Ir(hfac)(CO)2 adsorbed on Ir(111) precovered with 1.2 hfac per nm², 1.61 nm² cell, hfac: hexafluoroacetylacetonate by rev-vdW-DF2 → shortest Ir_ads–Ir_surf distance 2.60 Å, closest C(ads)–Ir(surf) contact 1.94 Å, intra-adsorbate Ir–C bond length 2.07 Å, longest C–O bond in the adsorbed species 1.28 Å, longest Ir–O bond in the adsorbed species 2.05 Å, maximum C-C bond length within the adsorbate 1.54 Å
chlorine incorporated in place of oxygen in the amorphous In₂O₃ network by DFT (r2SCAN) (remark: a learned potential made the glass; not checked against measurements; the sites that gave a value needn't be typical) → standard deviation across sites of the reaction energy ΔE for V_O (q = +2) + ½Cl₂ → filled vacancy (q = +1) at EF = E_CBM 0.23 eV
O-site N near the a-Al₂O₃/a-InGaZn₄O₇ interface, 6.4 Å deep in a-InGaZn₄O₇, measured from interface 1 by TASK (remark: one site in one model; shallow levels aren't counted; a nearby site is lower; a lower state of another sort isn't counted; includes a wider rearrangement of the stack; a more oxidized form may be more stable) → most stable defect charge state with the Fermi energy at the amorphous InGaZn₄O₇ valence-band edge 5 e
hydroxylated α-Al₂O₃(0001) slab bearing 15.3 bridging OH per square nanometer of surface, those unreacted O-H bonds that were held in place (15 per cell) around the step O-H* + Hf(MeCp)2Me(OMe) → O-Hf(MeCp)2(OMe)* + CH4, slab model with a cell area of 1.4 nm² by finite-field PBEsol (remark: not checked against measurements; the product may have lower forms; each bond is taken as a local mode) → total IR absorption intensity of these bonds' stretches in the step's product state (E-field along the surface normal) 73 km/mol
bilayer of α-In2Se3-type In2S3 (fourfold side up) on α-In2Se3-type In2S3 (fourfold side down) in AbBcA AcBbA stacking, under +4% biaxial strain, stacking listed bottom to top, anions in uppercase by rev-vdW-DF2 (remark: not checked against measurements) → stacking energy ΔE_stack relative to the AbBcA BaCcB registry 126.42 meV per unit cell, interlayer gap Δz between the interfacial atomic planes 3.732 Å
Ti2N in P42/mnm, interstitial P, most stable site, P takes a site of N and pushes that atom out, P next to 6 Ti, host N displaced off the lattice sites, P taken from P2 gas by PBEsol on rescaled r2SCAN geometries (remark: not checked against measurements; the lowest interstitial has a host atom off its site, which may take a high barrier to reach; in the undisturbed crystal it would dissolve less, bind to vacancies more strongly and perhaps move faster) → heat of solution without zero-point correction -0.47 eV, solution energy including r2SCAN zero-point energy -0.41 eV
H-terminated Si(110) (apart from the reaction site), band of the Si-H stretch of SiH2 bonded to Cl and Ge (the higher in wavenumber of 2 such; one mode per cell) at the reacting site after the step SiH2Cl2(g) → SiH2Cl* + Cl* (at two bonded surface atoms (bare Si and bare Ge)), slab model with a cell area of 1.3 nm² by r2SCAN+rVV10 (remark: the product may have lower forms) → mean bond distance of the stretching bonds 1.476 Å, bond-parallel Cartesian force constant k∥ between the two bonded atoms 17.4 eV/Å²
bare m-WO₃(001) with adsorbed HBr, not dissociated, surface concentration 0.92E14 cm-2 by r2SCAN+rVV10 (remark: not checked against measurements; at best metastable, as a reacted form is lower in r2SCAN+rVV10) → E_ads (negative for stable adsorption) -0.63 eV
P-4m2 phase of Si₃Ge with lead substituted for 2.08% of its silicon atoms (7.5×10²⁰ dopants per cm³), chemically ordered alloy, supercell of neutral dopants, mm2 dopant site with 2 Si and 2 Ge nearest neighbors, lattice constants from undoped r2SCAN, SOC not included by HSE06 on r2SCAN geometries (remark: not checked against measurements; another form is close in energy, and other methods may prefer it) → ΔEV on doping (host-core aligned) 0.053 eV, retained spectral weight at the valence band maximum (VBM) 96 %, percentage contribution of lead to the valence band maximum (VBM) 3.8 %, host-core-aligned shift of the conduction band minimum (CBM) with doping 0.004 eV, spectral weight retained by the conduction band edge 98 %, projection of the CBM state onto Pb 1.2 %
thermal ALD of NiSi on Ni/Si-terminated NiSi(010) (axes b < a < c) from NiCp(NO), then SiHCl3, then H2, doses: 10 Pa for 2 s then 100 Pa for 10 s then 100 Pa for 10 s, with 5 s purges by a mean-field microkinetic model on optB88-vdW//rev-vdW-DF2 (worse than guessing on published processes) (remark: this model missed its lab check; growth from the precursor alone may be false; the model has no sink for the precursor's carbon, so any that stays limits growth; some by-products' volatility is assumed; saturation is unsure, as dense layers rebuild the surface; no growth of NiSi, with solid SiO2 favoured; that may be false, as this functional puts deposition too far uphill; not yet steady) → net Ni gain per ALD cycle at a substrate temperature of 300 °C 0.00 atoms/nm², net Si gain per ALD cycle at a substrate temperature of 300 °C 0.00 atoms/nm²
a-In-Zn-O (cation ratio In:Zn = 1:3), O atom (bonded to 4 Zn; 2.98 Å from the defect) at an O vacancy (charge +2; the missing O was bonded to 1 In and 3 Zn; nearest metals Zn at 2.4 Å, In at 2.4 Å, Zn at 2.5 Å, Zn at 2.7 Å and Zn at 2.9 Å) by LAK on r2SCAN geometries (remark: such values missed their lab check; a learned potential made the glass) → C_Q (e²qQ/h) of ¹⁷O -1.69 MHz
aqueous cleavage of the Si-Si bond of Si(OH)3-SiH2BH3⁻ (a cluster model of boron-doped silicon) by water, extra explicit H2O: 3, medium: pure water, mechanism: associative by ωB97M-V/C-PCM//B3LYP-D4 (remark: this method missed its lab check) → free energy of activation ΔG_act (25 °C, max. rise from reactants or any prior minimum) 165.8 kJ/mol, lg(k/s⁻¹) per bond from Eyring theory in pure H2O at 25 °C -16.3
m-hafnium(IV) oxide, defect pair of the H interstitial and a S dopant on an O site, 3-fold Hf-coordinated O site, mean distance 2.08 Å, total magnetic moment 1 μB for q = +2 and 0 μB for q = +1 by DFT (r2SCAN) (remark: it has rearranged away from the named sites; one charge is never the lowest (negative U); such values missed their lab check) → full width at half maximum of the emission band at 0 K for electron capture at charge +2 0.58 eV
the reactant complex of the gas-phase ligand exchange GaF3 + SiH2I2 → GaF2I + SiH2FI, singlet by ωB97X-D3(BJ) → S_rel (298 K, 1 bar, separated reactants as zero) -150.8 J/(mol K), net charge of the first reactant fragment from Hirshfeld population analysis -0.31 e
a-In-Zn-O (cation ratio In:Zn = 1:2), O atom (bonded to 2 In and 3 Zn; 3.95 Å from the defect) at interstitial H (charge +1; as a hydroxyl; nearest metals Zn at 2.4 Å, Zn at 2.5 Å, Zn at 2.5 Å, In at 2.6 Å and Zn at 2.6 Å) by DFT (r2SCAN) (remark: not checked against measurements; a learned potential made the glass; without the cell's charged background, about 0.2 eV higher per unit of positive charge; with the core hole its sign may differ) → initial-state O 1s core-level binding energy shift relative to the O average in the defect-free film 0.05 eV, change in the atom's initial-state O 1s binding energy on introducing the defect 0.13 eV
cubic Ta (elemental tantalum) in Im-3m, No. 229, randomly distributed I_Ta substitutional defects, 6.0 defects per 100 lattice sites by LDA on PBEsol geometries → Fermi-level DOS per atom 1.1 states/(eV atom)
α-cristobalite SiO2(101) with 4.9 single silanols per nm², band of the C-C stretch of CH3 bonded to C (the lower in wavenumber of 2 such; one mode per cell) at the reacting site after the step O-HfCl3* + iPrOH → O-HfCl2(OiPr)* + HCl (earlier: HfCl4 binds at O-H and loses Cl as HCl), 1.6 nm² cell by r2SCAN+rVV10 (remark: the product may have lower forms) → mean bond distance of the stretching bonds 1.517 Å, bond-parallel Cartesian force constant k∥ between the two bonded atoms 18.4 eV/Å², fraction of the band's vibrational character from the assigned motion 75 %
oxygen vacancy (V_O) in amorphous indium yttrium oxide with In:Y = 5:1 by hybrid DFT (HSE06) (remark: a learned potential made the glass; not checked against measurements; the RPA puts such levels lower in energy; some of its traps are shallow in r2SCAN, and may ionise in a larger cell; leaves out sites that trap nothing; at some sites another trap is over 1 eV lower) → standard deviation among sites of the thermodynamic charge transition level (+2/0) 0.44 eV, standard deviation over sites of the transition level ε(+2/0), including any exothermic hop at each charge 0.58 eV, standard deviation over sites of the +2/0 transition level, both charges at one site 0.53 eV
CuAl2 in #140, Cl-O pair (Cl off-centre on a vacant Al site and interstitial O), θ-phase structure, supercell of 96 sites, pair separation 5.88 Å, no shared host neighbors, Cl with 3 Al neighbors, O with 4 Al neighbors by PBEsol on rescaled r2SCAN geometries (remark: not checked against measurements; the lone Cl has another site of nearly the same energy; may include binding to the vacancy beside Cl; may not be converged with the k-mesh) → E_bind (> 0 attractive, < 0 repulsive) 0.064 eV
beta-trisilicon tetranitride, defect pair of a Ge dopant on a Si site and a C dopant on a Si site, total spin moment of 1 μB in the -1 charge state and 0 μB in the -2 charge state by DD-r2SCAN → ε(−2/−1) − Ev 4.84 eV, Ec − ε(−2/−1) 2.11 eV
(In, Li) co-doped anatase TiO₂ (1 In_Ti + 1 Li_i in 16 f.u.), Pm-symmetry configuration, lowest in energy of those found, stress σ = 0 by r2SCAN+rVV10 (remark: not checked against measurements) → length of the shortest cell axis 3.800 Å, middle value of the three lattice constants 3.815 Å, longest lattice parameter 9.573 Å, formula-unit volume 34.70 Å³, maximum atomic offset with respect to the ideal structure 0.30 Å
layered hexagonal (held flat) ZnO with Ga on 8.33% of the cation sites and compensating vacancies on 4.17% of the cation sites, stress-free, one quasi-random Zn42Ga4O48 cell by r2SCAN+rVV10 → mean Bader charge on Zn atoms 1.31 e, mean Bader charge on Ga atoms 1.94 e, mean Bader charge on O atoms -1.31 e
amorphous Ga-Zn oxide (Ga:Zn = 5:1), Ga atom (neighbours O at 1.79, 1.83, 1.87 and 1.89 Å; nearest metal Ga at 3.05 Å; 4.66 Å from the defect) at an O vacancy holding one H (charge 0; as H on metal; the missing O was bonded to 3 Ga; nearest metals Ga at 1.6 Å, Ga at 1.7 Å, Ga at 2.3 Å, Ga at 3.3 Å and Ga at 3.4 Å) by LAK on r2SCAN geometries (remark: not checked against measurements; a learned potential made the glass; the isotropic part lacks core polarization; this form is never the stable one in HSE06) → ⁶⁹Ga isotropic hyperfine coupling constant 44.9 MHz, smallest-magnitude principal component of the ⁶⁹Ga HFC tensor 42.8 MHz, principal ⁶⁹Ga hyperfine coupling constant of intermediate magnitude 43.0 MHz, largest-magnitude principal value of the ⁶⁹Ga hyperfine tensor 49.0 MHz
oxygen vacancy (V_O) in amorphous gallium zinc oxide with Ga:Zn = 1:2, 156-atom supercell, sample 3, EF at the CBM, referenced to ½O₂ by HSE06 (relaxed in HSE06) (remark: a learned potential made the glass; not checked against measurements; corrected for the glass's own relaxation) → ΔEf of the most stable configuration among the sites, q = +2 3.34 eV
Al(C2H5)(dmap) adsorbed on Al-terminated Ni2Al3(10-11), dmap: 1-dimethylamino-2-propoxide by RPBE//rev-vdW-DF2 (remark: the same calculation in rev-vdW-DF2 missed its lab check) → E_form (ref. Al(s), CH₄(g), H₂O(g), NH₃(g), H₂(g)) 5.55 eV
near-interface H interstitial in the o-HfO₂(100)/a-SiO₂ stack, 4.0 Å into orthorhombic HfO₂ from interface 2, bonded to 1 O in charge state +1 and to 3 Hf in charge state -2 by TASK (remark: one site in one model; one charge is only metastable; its depth differs with its charge; the same calculation in HSE06 missed its lab check) → defect charge transition energy (-1/-2) above the valence band edge of orthorhombic HfO₂ 5.90 eV
free-standing ZrO₂ slab (parent phase: polar orthorhombic Pca21, orientation: (111), cation layers: 6), polar axis [001], adsorbed species: OH⁻ (positive face) and H⁺ (negative face), 1 each per 46 Å² by r2SCAN+rVV10 (remark: not checked against measurements) → avg. OH–cation bond length (CN 2, negative polar face) 2.22 Å, mean q_Bader of OH bound to 2 cations (P− surface) -0.72 e
3C-carborundum, Cu dopant on a Si site, 3C polytype, charge -1, spin 1, about C3v symmetry, nucleus: Cu with 4 C at 1.99 to 2.02 Å, part of the defect and with the most spin by PBEsol on HSE06 geometries (remark: transition-metal guests' couplings missed their lab check; the orbital term is left out, and may be large) → anisotropic part (A∥ − A_iso)/2 of the ⁶³Cu hyperfine interaction -41.0 MHz
interstitially incorporated La in amorphous MgAl₂O₄, total charge +1, EF halfway between the band edges, sample mean over cells with the metal at each cell's lowest-energy site by DFT (r2SCAN) (remark: not checked against measurements; a learned potential made the glass; charge or spin leaves the guest in some cells) → solution energy with bulk lanthanum as the reference state -0.74 eV, insertion energy relative to an isolated La atom -4.67 eV
Ni substituting for Pt next to a Se vacancy in free-standing monolayer 1T-PtSe₂ by hybrid DFT (HSE06) (remark: such values missed their lab check) → ε(−2/−1) − Ev 2.22 eV, Ec − ε(−2/−1) -0.24 eV, (-1/-2) transition level referenced to vacuum -3.91 eV
a-In-Ga-O (cation ratio In:Ga = 1:5), Ga atom (bonded to 5 O; 3.54 Å from the defect) at an O vacancy holding one H (charge -1; as H on metal; the missing O was bonded to 3 Ga; nearest metals Ga at 1.4 Å, Ga at 1.9 Å, Ga at 2.0 Å, Ga at 3.2 Å and Ga at 3.5 Å) by DFT (r2SCAN) (remark: such values missed their lab check; a learned potential made the glass; metals trap two of the electrons, and in HSE06 such forms are almost never as stable as charge +1) → ⁷¹Ga C_Q 22.9 MHz, electric field gradient asymmetry parameter 0.09
Co in P63/mmc, Y on Co's site at the basal ⟨a⟩ edge dislocation, Burgers vector 1/3⟨11-20⟩, line along ⟨1-100⟩, glide plane (0001), one defect per 8.7 Å of line by r2SCAN on RPBE geometries (remark: this method missed its lab check in other metals; this method wrongly puts fcc cobalt below hcp) → binding energy to the dislocation (positive = attractive) 1.15 eV